Calculations on tetragonal (P42/nmc) ZrO2 with Y on 6.25% of the cation sites and compensating vacancies on 1.56% of the O sites (clamped to the polar phase's (001) plane at -2% biaxial strain, in its own lowest orientation, one quasi-random Zr30Y2O63 cell) with r²SCAN (remark: not checked against measurements) yield a mean high-frequency relative permittivity of 5.02.